Relaxed structures from a DFT study of SiCl4 adsorbed on Si-terminated PtSi(011) (axes b < a < c) precovered with 5.1 Cl per nm²

They can include metastable forms and reference structures, such as a clean host or a free molecule. Learned potentials proposed many of the starting structures, and made any amorphous part.

A slab (Cl12Pt48Si49), relaxed in rev-vdW-DF2 with the first 48 atoms held:
109
Lattice="13.2958 0 0 -5.9615 11.8844 0 0 0 27.5" pbc="T T F"
Si 6.135 1.099 6
Si 12.101 1.52 6
Si 1.321 4.07 6
Si 7.286 4.491 6
Si -3.494 7.041 6
Si 2.472 7.462 6
Si 4.988 10.012 6
Si -2.342 10.433 6
Pt 3.877 0.831 6.859
Pt 8.06 2.352 6.859
Pt -0.938 3.802 6.859
Pt 3.245 5.323 6.859
Pt 7.544 6.773 6.859
Pt -1.569 8.294 6.859
Pt 2.729 9.744 6.859
Pt 6.912 11.265 6.859
Pt 10.164 0.376 7.21
Pt 1.167 1.826 7.21
Pt 5.35 3.347 7.21
Pt 9.648 4.797 7.21
Pt 0.535 6.318 7.21
Pt 4.834 7.768 7.21
Pt -4.279 9.289 7.21
Pt 0.019 10.739 7.21
Si 7.906 0.108 8.069
Si 10.422 2.658 8.069
Si 3.091 3.079 8.069
Si 5.607 5.629 8.069
Si -1.723 6.051 8.069
Si 0.793 8.601 8.069
Si 6.758 9.022 8.069
Si -4.021 11.572 8.069
Si 4.608 0.151 9.099
Si 7.124 2.701 9.099
Si -0.206 3.122 9.099
Si 2.31 5.672 9.099
Si 8.275 6.093 9.099
Si -2.505 8.643 9.099
Si 3.461 9.065 9.099
Si 5.977 11.615 9.099
Pt 0.567 0.984 9.958
Pt 4.866 2.433 9.958
Pt 9.049 3.955 9.958
Pt 0.051 5.405 9.958
Pt 4.234 6.926 9.958
Pt 8.533 8.376 9.958
Pt -0.58 9.897 9.958
Pt 3.719 11.347 9.958
Pt 6.938 0.469 10.27
Pt 11.177 1.956 10.269
Pt 2.125 3.439 10.267
Pt 6.363 4.927 10.268
Pt -2.69 6.411 10.269
Pt 1.548 7.898 10.267
Pt 5.792 9.382 10.269
Pt -3.266 10.869 10.27
Si 2.852 1.294 11.083
Si 8.934 1.644 11.083
Si -1.964 4.267 11.082
Si 4.12 4.615 11.08
Si 6.519 7.238 11.082
Si -0.695 7.587 11.079
Si 1.704 10.209 11.08
Si 7.788 10.557 11.082
Si -0.454 1.209 12.286
Si 5.524 1.622 12.288
Si 8.029 4.181 12.287
Si 0.708 4.592 12.285
Si 3.218 7.152 12.285
Si 9.192 7.567 12.288
Si -1.6 10.123 12.289
Si 4.38 10.539 12.287
Pt 10.5 0.961 13.071
Pt 1.538 2.39 13.062
Pt 5.686 3.933 13.066
Pt 10.018 5.36 13.07
Pt 0.874 6.9 13.061
Pt 5.207 8.332 13.069
Pt -3.941 9.874 13.075
Pt 0.391 11.3 13.072
Pt 3.57 0.421 13.176
Pt 7.829 1.894 13.173
Pt -1.246 3.392 13.173
Pt 3.015 4.867 13.169
Pt 7.238 6.364 13.174
Pt -1.797 7.835 13.171
Pt 2.427 9.333 13.168
Pt 6.684 10.808 13.172
Si 1.295 0.158 14.116
Si 3.795 2.717 14.11
Si 9.777 3.126 14.117
Si -1.016 5.684 14.114
Si 4.964 6.096 14.114
Si 7.465 8.657 14.118
Si 0.157 9.06 14.108
Si 2.649 11.627 14.116
Cl 0.881 0.379 16.125
Cl 4.133 2.471 16.129
Cl 9.381 3.319 16.134
Cl -0.664 5.42 16.13
Cl 4.57 6.29 16.131
Cl 7.809 8.396 16.138
Cl -0.203 9.222 16.129
Cl 2.993 11.364 16.135
Cl -2.889 10.176 18.351
Cl 5.814 0.177 18.497
Si -1.921 11.627 19.4
Cl 2.879 1.415 19.464
Cl -1.57 10.973 21.295

A slab (Cl12Pt48Si49), relaxed in rev-vdW-DF2 with the first 48 atoms held:
109
Lattice="13.2958 0 0 -5.9615 11.8844 0 0 0 27.5" pbc="T T F"
Si 6.135 1.099 6
Si 12.101 1.52 6
Si 1.321 4.07 6
Si 7.286 4.491 6
Si -3.494 7.041 6
Si 2.472 7.462 6
Si 4.988 10.012 6
Si -2.342 10.433 6
Pt 3.877 0.831 6.859
Pt 8.06 2.352 6.859
Pt -0.938 3.802 6.859
Pt 3.245 5.323 6.859
Pt 7.544 6.773 6.859
Pt -1.569 8.294 6.859
Pt 2.729 9.744 6.859
Pt 6.912 11.265 6.859
Pt 10.164 0.376 7.21
Pt 1.167 1.826 7.21
Pt 5.35 3.347 7.21
Pt 9.648 4.797 7.21
Pt 0.535 6.318 7.21
Pt 4.834 7.768 7.21
Pt -4.279 9.289 7.21
Pt 0.019 10.739 7.21
Si 7.906 0.108 8.069
Si 10.422 2.658 8.069
Si 3.091 3.079 8.069
Si 5.607 5.629 8.069
Si -1.723 6.051 8.069
Si 0.793 8.601 8.069
Si 6.758 9.022 8.069
Si -4.021 11.572 8.069
Si 4.608 0.151 9.099
Si 7.124 2.701 9.099
Si -0.206 3.122 9.099
Si 2.31 5.672 9.099
Si 8.275 6.093 9.099
Si -2.505 8.643 9.099
Si 3.461 9.065 9.099
Si 5.977 11.615 9.099
Pt 0.567 0.984 9.958
Pt 4.866 2.433 9.958
Pt 9.049 3.955 9.958
Pt 0.051 5.405 9.958
Pt 4.234 6.926 9.958
Pt 8.533 8.376 9.958
Pt -0.58 9.897 9.958
Pt 3.719 11.347 9.958
Pt 6.939 0.468 10.269
Pt 11.177 1.956 10.267
Pt 2.125 3.439 10.269
Pt 6.363 4.927 10.271
Pt -2.69 6.411 10.27
Pt 1.548 7.898 10.269
Pt 5.792 9.381 10.267
Pt -3.265 10.869 10.268
Si 2.852 1.295 11.082
Si 8.934 1.645 11.08
Si -1.963 4.267 11.08
Si 4.121 4.614 11.082
Si 6.519 7.237 11.083
Si -0.695 7.586 11.083
Si 1.703 10.209 11.082
Si 7.787 10.557 11.08
Si -0.45 1.21 12.285
Si 5.525 1.625 12.288
Si 8.028 4.181 12.289
Si 0.712 4.596 12.287
Si 3.213 7.152 12.286
Si 9.191 7.564 12.288
Si -1.6 10.123 12.287
Si 4.375 10.534 12.285
Pt 10.502 0.958 13.061
Pt 1.539 2.389 13.069
Pt 5.687 3.932 13.075
Pt 10.019 5.358 13.071
Pt 0.87 6.903 13.071
Pt 5.205 8.332 13.062
Pt -3.943 9.874 13.067
Pt 0.389 11.302 13.07
Pt 3.571 0.421 13.173
Pt 7.831 1.893 13.171
Pt -1.241 3.391 13.168
Pt 3.016 4.865 13.172
Pt 7.237 6.363 13.177
Pt -1.8 7.837 13.173
Pt 2.421 9.334 13.173
Pt 6.682 10.809 13.169
Si 1.296 0.154 14.114
Si 3.797 2.714 14.117
Si 9.785 3.118 14.109
Si -1.019 5.685 14.116
Si 4.961 6.101 14.115
Si 7.462 8.659 14.111
Si 0.148 9.068 14.117
Si 2.651 11.627 14.114
Cl 0.901 0.348 16.131
Cl 4.139 2.453 16.137
Cl 9.426 3.279 16.13
Cl -0.676 5.423 16.136
Cl 4.545 6.322 16.124
Cl 7.799 8.412 16.13
Cl -0.247 9.262 16.134
Cl 3.003 11.362 16.13
Cl 6.704 4.195 18.333
Cl 9.43 6.1 18.515
Si 7.651 5.649 19.399
Cl 6.478 7.314 19.458
Cl 7.988 4.989 21.294

A slab (Cl12Pt48Si49), relaxed in rev-vdW-DF2 with the first 48 atoms held:
109
Lattice="13.2958 0 0 -5.9615 11.8844 0 0 0 27.5" pbc="T T F"
Si 6.135 1.099 6
Si 12.101 1.52 6
Si 1.321 4.07 6
Si 7.286 4.491 6
Si -3.494 7.041 6
Si 2.472 7.462 6
Si 4.988 10.012 6
Si -2.342 10.433 6
Pt 3.877 0.831 6.859
Pt 8.06 2.352 6.859
Pt -0.938 3.802 6.859
Pt 3.245 5.323 6.859
Pt 7.544 6.773 6.859
Pt -1.569 8.294 6.859
Pt 2.729 9.744 6.859
Pt 6.912 11.265 6.859
Pt 10.164 0.376 7.21
Pt 1.167 1.826 7.21
Pt 5.35 3.347 7.21
Pt 9.648 4.797 7.21
Pt 0.535 6.318 7.21
Pt 4.834 7.768 7.21
Pt -4.279 9.289 7.21
Pt 0.019 10.739 7.21
Si 7.906 0.108 8.069
Si 10.422 2.658 8.069
Si 3.091 3.079 8.069
Si 5.607 5.629 8.069
Si -1.723 6.051 8.069
Si 0.793 8.601 8.069
Si 6.758 9.022 8.069
Si -4.021 11.572 8.069
Si 4.608 0.151 9.099
Si 7.124 2.701 9.099
Si -0.206 3.122 9.099
Si 2.31 5.672 9.099
Si 8.275 6.093 9.099
Si -2.505 8.643 9.099
Si 3.461 9.065 9.099
Si 5.977 11.615 9.099
Pt 0.567 0.984 9.958
Pt 4.866 2.433 9.958
Pt 9.049 3.955 9.958
Pt 0.051 5.405 9.958
Pt 4.234 6.926 9.958
Pt 8.533 8.376 9.958
Pt -0.58 9.897 9.958
Pt 3.719 11.347 9.958
Pt 6.938 0.469 10.269
Pt 11.177 1.956 10.269
Pt 2.125 3.439 10.268
Pt 6.363 4.926 10.269
Pt -2.69 6.411 10.269
Pt 1.548 7.897 10.267
Pt 5.792 9.382 10.267
Pt -3.265 10.869 10.271
Si 2.852 1.295 11.084
Si 8.934 1.644 11.082
Si -1.963 4.267 11.083
Si 4.12 4.614 11.082
Si 6.519 7.237 11.08
Si -0.695 7.587 11.082
Si 1.704 10.209 11.079
Si 7.788 10.557 11.08
Si -0.453 1.211 12.286
Si 5.524 1.622 12.289
Si 8.029 4.18 12.287
Si 0.709 4.592 12.287
Si 3.215 7.149 12.285
Si 9.192 7.567 12.288
Si -1.6 10.124 12.289
Si 4.378 10.539 12.285
Pt 10.5 0.962 13.069
Pt 1.538 2.389 13.068
Pt 5.686 3.93 13.07
Pt 10.018 5.362 13.07
Pt 0.873 6.9 13.063
Pt 5.204 8.331 13.064
Pt -3.943 9.874 13.074
Pt 0.392 11.301 13.068
Pt 3.569 0.421 13.178
Pt 7.83 1.895 13.173
Pt -1.245 3.393 13.174
Pt 3.016 4.864 13.172
Pt 7.236 6.362 13.17
Pt -1.798 7.838 13.175
Pt 2.427 9.332 13.166
Pt 6.682 10.807 13.167
Si 1.292 0.156 14.115
Si 3.797 2.714 14.118
Si 9.778 3.127 14.117
Si -1.018 5.686 14.117
Si 4.963 6.096 14.114
Si 7.46 8.656 14.111
Si 0.158 9.063 14.109
Si 2.651 11.627 14.114
Cl 0.861 0.358 16.122
Cl 4.141 2.458 16.138
Cl 9.384 3.325 16.134
Cl -0.672 5.43 16.136
Cl 4.572 6.294 16.131
Cl 7.79 8.396 16.129
Cl -0.187 9.242 16.13
Cl 3.003 11.362 16.13
Cl -2.234 11.266 18.324
Cl -2.705 7.975 18.523
Si -3.103 9.771 19.398
Cl 8.178 10.067 19.458
Cl -2.359 9.778 21.292

A slab (Cl12Pt48Si49), relaxed in rev-vdW-DF2 with the first 48 atoms held:
109
Lattice="13.2958 0 0 -5.9615 11.8844 0 0 0 27.5" pbc="T T F"
Si 6.135 1.099 6
Si 12.101 1.52 6
Si 1.321 4.07 6
Si 7.286 4.491 6
Si -3.494 7.041 6
Si 2.472 7.462 6
Si 4.988 10.012 6
Si -2.342 10.433 6
Pt 3.877 0.831 6.859
Pt 8.06 2.352 6.859
Pt -0.938 3.802 6.859
Pt 3.245 5.323 6.859
Pt 7.544 6.773 6.859
Pt -1.569 8.294 6.859
Pt 2.729 9.744 6.859
Pt 6.912 11.265 6.859
Pt 10.164 0.376 7.21
Pt 1.167 1.826 7.21
Pt 5.35 3.347 7.21
Pt 9.648 4.797 7.21
Pt 0.535 6.318 7.21
Pt 4.834 7.768 7.21
Pt -4.279 9.289 7.21
Pt 0.019 10.739 7.21
Si 7.906 0.108 8.069
Si 10.422 2.658 8.069
Si 3.091 3.079 8.069
Si 5.607 5.629 8.069
Si -1.723 6.051 8.069
Si 0.793 8.601 8.069
Si 6.758 9.022 8.069
Si -4.021 11.572 8.069
Si 4.608 0.151 9.099
Si 7.124 2.701 9.099
Si -0.206 3.122 9.099
Si 2.31 5.672 9.099
Si 8.275 6.093 9.099
Si -2.505 8.643 9.099
Si 3.461 9.065 9.099
Si 5.977 11.615 9.099
Pt 0.567 0.984 9.958
Pt 4.866 2.433 9.958
Pt 9.049 3.955 9.958
Pt 0.051 5.405 9.958
Pt 4.234 6.926 9.958
Pt 8.533 8.376 9.958
Pt -0.58 9.897 9.958
Pt 3.719 11.347 9.958
Pt 6.939 0.469 10.267
Pt 11.178 1.955 10.269
Pt 2.124 3.44 10.268
Pt 6.362 4.927 10.269
Pt -2.69 6.41 10.269
Pt 1.548 7.897 10.269
Pt 5.792 9.382 10.27
Pt -3.267 10.869 10.267
Si 2.851 1.296 11.08
Si 8.935 1.644 11.08
Si -1.963 4.266 11.083
Si 4.12 4.615 11.082
Si 6.518 7.238 11.083
Si -0.694 7.586 11.082
Si 1.705 10.208 11.08
Si 7.786 10.558 11.083
Si -0.453 1.209 12.288
Si 5.524 1.626 12.285
Si 8.03 4.183 12.287
Si 0.71 4.594 12.287
Si 3.216 7.152 12.288
Si 9.193 7.564 12.286
Si -1.601 10.12 12.285
Si 4.378 10.536 12.289
Pt 10.499 0.959 13.071
Pt 1.539 2.389 13.066
Pt 5.686 3.933 13.069
Pt 10.021 5.359 13.071
Pt 0.873 6.901 13.07
Pt 5.205 8.332 13.075
Pt -3.941 9.874 13.062
Pt 0.388 11.303 13.062
Pt 3.572 0.42 13.169
Pt 7.828 1.897 13.168
Pt -1.243 3.39 13.173
Pt 3.017 4.866 13.174
Pt 7.237 6.363 13.172
Pt -1.798 7.835 13.173
Pt 2.422 9.334 13.171
Pt 6.684 10.807 13.176
Si 1.301 0.153 14.111
Si 3.797 2.714 14.115
Si 9.779 3.124 14.116
Si -1.016 5.684 14.117
Si 4.964 6.097 14.118
Si 7.469 8.656 14.116
Si 0.149 9.068 14.114
Si 2.641 11.63 14.109
Cl 0.928 0.345 16.129
Cl 4.147 2.448 16.131
Cl 9.391 3.313 16.136
Cl -0.666 5.417 16.134
Cl 4.577 6.287 16.138
Cl 7.85 8.385 16.125
Cl -0.245 9.264 16.131
Cl 2.949 11.38 16.129
Cl 4.992 9.384 18.357
Cl 11.431 0.792 18.515
Si 5.87 10.89 19.408
Cl 7.884 10.591 19.46
Cl 5.139 10.908 21.307

A slab (Cl12Pt48Si49), relaxed in rev-vdW-DF2 with the first 48 atoms held:
109
Lattice="13.2958 0 0 -5.9615 11.8844 0 0 0 27.5" pbc="T T F"
Si 6.135 1.099 6
Si 12.101 1.52 6
Si 1.321 4.07 6
Si 7.286 4.491 6
Si -3.494 7.041 6
Si 2.472 7.462 6
Si 4.988 10.012 6
Si -2.342 10.433 6
Pt 3.877 0.831 6.859
Pt 8.06 2.352 6.859
Pt -0.938 3.802 6.859
Pt 3.245 5.323 6.859
Pt 7.544 6.773 6.859
Pt -1.569 8.294 6.859
Pt 2.729 9.744 6.859
Pt 6.912 11.265 6.859
Pt 10.164 0.376 7.21
Pt 1.167 1.826 7.21
Pt 5.35 3.347 7.21
Pt 9.648 4.797 7.21
Pt 0.535 6.318 7.21
Pt 4.834 7.768 7.21
Pt -4.279 9.289 7.21
Pt 0.019 10.739 7.21
Si 7.906 0.108 8.069
Si 10.422 2.658 8.069
Si 3.091 3.079 8.069
Si 5.607 5.629 8.069
Si -1.723 6.051 8.069
Si 0.793 8.601 8.069
Si 6.758 9.022 8.069
Si -4.021 11.572 8.069
Si 4.608 0.151 9.099
Si 7.124 2.701 9.099
Si -0.206 3.122 9.099
Si 2.31 5.672 9.099
Si 8.275 6.093 9.099
Si -2.505 8.643 9.099
Si 3.461 9.065 9.099
Si 5.977 11.615 9.099
Pt 0.567 0.984 9.958
Pt 4.866 2.433 9.958
Pt 9.049 3.955 9.958
Pt 0.051 5.405 9.958
Pt 4.234 6.926 9.958
Pt 8.533 8.376 9.958
Pt -0.58 9.897 9.958
Pt 3.719 11.347 9.958
Pt 6.939 0.468 10.269
Pt 11.177 1.955 10.269
Pt 2.125 3.44 10.269
Pt 6.362 4.926 10.267
Pt -2.69 6.411 10.267
Pt 1.549 7.898 10.27
Pt 5.791 9.383 10.269
Pt -3.266 10.87 10.269
Si 2.851 1.296 11.083
Si 8.935 1.643 11.082
Si -1.963 4.266 11.08
Si 4.119 4.616 11.082
Si 6.518 7.238 11.079
Si -0.694 7.586 11.08
Si 1.705 10.208 11.084
Si 7.787 10.558 11.082
Si -0.452 1.209 12.287
Si 5.524 1.621 12.287
Si 8.029 4.178 12.285
Si 0.711 4.596 12.288
Si 3.214 7.153 12.289
Si 9.193 7.568 12.285
Si -1.6 10.125 12.286
Si 4.377 10.536 12.288
Pt 10.501 0.959 13.07
Pt 1.537 2.39 13.07
Pt 5.687 3.929 13.063
Pt 10.018 5.36 13.064
Pt 0.872 6.902 13.074
Pt 5.207 8.33 13.068
Pt -3.943 9.876 13.069
Pt 0.391 11.302 13.069
Pt 3.569 0.422 13.174
Pt 7.83 1.893 13.172
Pt -1.245 3.391 13.17
Pt 3.017 4.867 13.175
Pt 7.241 6.362 13.167
Pt -1.8 7.837 13.168
Pt 2.423 9.334 13.177
Pt 6.683 10.808 13.173
Si 1.296 0.156 14.117
Si 3.796 2.716 14.117
Si 9.778 3.126 14.114
Si -1.022 5.685 14.11
Si 4.972 6.093 14.109
Si 7.465 8.656 14.114
Si 0.146 9.069 14.115
Si 2.65 11.627 14.118
Cl 0.903 0.353 16.134
Cl 4.142 2.459 16.137
Cl 9.386 3.323 16.131
Cl -0.691 5.424 16.128
Cl 4.625 6.273 16.13
Cl 7.817 8.391 16.13
Cl -0.28 9.27 16.124
Cl 2.995 11.371 16.138
Cl 2.603 8.308 18.352
Cl 2.108 5.019 18.522
Si 1.71 6.812 19.404
Cl -0.302 7.122 19.443
Cl 2.431 6.8 21.308
